CaLa2SnO6 (R3), using the PbLa2SnO6 cell parameters / r2SCAN / total (electronic + ionic) dielectric constant: 21.6
K2HfF4Br2 (C2/m) / r2SCAN / total (electronic + ionic) dielectric constant: 5.2
BaAl2O4 (C2), uniaxial strain ∥ [001]: -1.2% / r2SCAN (remark: doubtful) / total (electronic + ionic) dielectric constant: 15.3
K5AgO2Po (P4/mmm) / r2SCAN+D3(BJ)-ATM / total (electronic + ionic) dielectric constant: 6.6